First-principles data

| Crystal | System | Functional | Isotropic component of the boron-11 hyperfine interaction [MHz] | Axial part b of the boron-11 hyperfine tensor (where A∥ = a + 2b) [MHz] | ¹¹B nuclear quadrupole coupling eQV_zz/h [MHz] | Site spin magnetisation (Voronoi-cell integration) [electrons] |
|---|---|---|---|---|---|---|
| h-boron nitride | B vacancy (VB), at the measured lattice, charge -1, spin 1, about D3h symmetry, nucleus: B with 3 N at 1.44 to 1.45 Å, 2.81 Å from the atom with the most spin, mean of 3 alike | PBEsol on HSE06 geometries | -0.82 | 0.50 | 3.38 | -0.002 |